crystal; symmetry; system; functional; cell volume per atom [A^3/atom]
InGaAsSb; Pm; under biaxial strain of -4.5% in the (010) plane; PET-MAD-S 1.6 (machine-learned potential); 27.0